1. unsaturated bond on a Si atom bonded to three O atoms, close to the interface of SiO2 on Si0.75Ge0.25(110) strained to match Si, 4.3 Å into the amorphous SiO2 from interface 2, total charge 0, reaction: Si-H + HCl → Si-Cl + H2: DFT-r2SCAN (remark: one path at one site in one model; the reactants have a lower arrangement; not checked against measurements) initial-state energy relative to the isolated neutral passivated site and gas-phase HCl 0.99 eV